Simulation summary

When RuCo3Ni3Zn in Fmm2, no. 42 is calculated with DFT-r2SCAN (remark: doubtful: it includes the strain energy of another functional's geometry), the ΔH_mix relative to RuNi6Zn (P4/mmm) and RuCo6Zn (P4/mmm) is -15.05 meV per atom.